Computed values

| crystal | space group | case | method | remark | result |
|---|---|---|---|---|---|
| monoclinic KO₃Cl | P2₁/m | [100]–[010] shear strain: +0.75% | PBEsol | - | energy relative to the unstrained structure 0.044 meV/atom; τ 0.111 GPa |
| yttrium monoaluminate (YAlO₃) | R32 | under uniaxial strain of -3% in the [0001] direction | SCAN | - | energy relative to the unstrained structure 5.648 meV/atom; σ_uniaxial (tensile > 0) -5.291 GPa |
| monoclinic indium(II) selenide | - | under uniaxial strain of +0.75% in the [010] direction | PET-OMAD-S+D3(BJ) (machine-learned potential) | - | energy relative to the unstrained structure 0.268 meV/atom; σ_uniaxial (tensile > 0) 0.465 GPa |
| Pb2TiSnO6 | I4mm | -2% uniaxial strain along [100] | PBEsol | - | energy relative to the unstrained structure 3.614 meV/atom; σ_uniaxial (tensile > 0) -4.320 GPa |
| monoclinic wolframite scandium orthoniobate | - | under biaxial strain of -2% in the (001) plane | PBEsol | - | energy relative to the unstrained structure 9.290 meV/atom; average of the two in-plane principal stresses (tension taken as positive) -6.244 GPa |
| NiCu₇ | C2/m | (001) biaxial strain, ε∥ = +2.4%, ε⊥ = 0 | PET-OMat-S (machine-learned potential) | - | energy relative to the unstrained structure 13.77 meV/atom; average of the two in-plane principal stresses (tension taken as positive) 7.336 GPa |
| paramelaconite (Cu₄O₃) | - | (001) biaxial strain, ε∥ = -4.5%, ε⊥ = 0 | PET-OMat-S (machine-learned potential) | - | energy relative to the unstrained structure 38.58 meV/atom; average of the two in-plane principal stresses (tension taken as positive) -12.41 GPa |
| CoPtNi₂Si₄ | Pm | under uniaxial strain of +0.8% in the [100] direction | SevenNet-0 (machine-learned potential) | - | energy relative to the unstrained structure 0.229 meV/atom; σ_uniaxial (tensile > 0) 0.690 GPa |
| Ga4Br7 | R-3m | +1.5% biaxial strain in the (0001) plane | PET-MAD-S 1.6 (machine-learned potential) | - | energy relative to the unstrained structure 1.505 meV/atom; average of the two in-plane principal stresses (tension taken as positive) 0.468 GPa |
| SnCSi₂O₈ | C2 | under biaxial strain of -2.25% in the (001) plane | LDA | doubtful: it includes the strain energy of another functional's geometry | energy relative to the unstrained structure -6.801 meV/atom |
| Mo2N | I41/amd | -0.75% uniaxial strain along [100] | MACE-MPA-0 (machine-learned potential) | - | energy relative to the unstrained structure 1.033 meV/atom; σ_uniaxial (tensile > 0) -3.629 GPa |
| Sn₂S₃Te | Ima2 | [100]–[001] shear strain: +1.5% | PBE | - | energy relative to the unstrained structure 0.265 meV/atom; τ 0.211 GPa |
| MoSiC₂ | P-4m2 | under biaxial strain of +2% in the (001) plane | PET-OMAD-S (machine-learned potential) | - | energy relative to the unstrained structure 5.764 meV/atom; average of the two in-plane principal stresses (tension taken as positive) 3.933 GPa |
| GdRu₂Ge₂ | I4/mmm | under biaxial strain of -0.5% in the (001) plane | SevenNet-0 (machine-learned potential) | - | energy relative to the unstrained structure 0.570 meV/atom; average of the two in-plane principal stresses (tension taken as positive) -0.973 GPa |
| Na₃Li₃Cl₄I₂ | P2/m | under biaxial strain of +1.5% in the (100) plane | PET-MAD-S 1.6+D3(BJ) (machine-learned potential) | - | energy relative to the unstrained structure 1.606 meV/atom; average of the two in-plane principal stresses (tension taken as positive) 0.746 GPa |
| Zn₂SnSiO₆ | R3 | (0001) biaxial strain, ε∥ = +2.4%, ε⊥ = 0 | rigid-ion Morse (force field) | - | energy relative to the unstrained structure 15.53 meV/atom; average of the two in-plane principal stresses (tension taken as positive) 9.504 GPa |